Calculated properties

We ran RPBE ΔSCF on r2SCAN+rVV10 geometries on a surface Ni atom (bonded to 4 Si, and to Br of the adsorbate; 0.2 Å above the adsorbate-free surface's top heavy atom) beside intact adsorbed SiBr4 on bare, unpassivated NiSi(010) (space group No. 62, Pnma setting, b shortest) (coverage 0.89 per nm²) (remark: its lab check passed, but had no case like this; the thin slab distorts; the surface is metastable, as it has a lower form; at best metastable, as a reacted form is lower) and found that its core-level Ni 2p3/2 binding-energy shift (relative to the substrate's own line) is -0.81 eV.